Simulation summary

## FeP4O12 [P21]
HSE06 results
largest sphere-integrated Fe moment magnitude: 4.10 μB
largest sphere-integrated O moment magnitude: 0.43 μB